| compound | symmetry | system | theory | outer atoms move out from slab middle (P) [Å] |
|---|---|---|---|---|
| MoP2 | Cmc21 | (010) surface, ending in P over Mo | r²SCAN | -0.01 |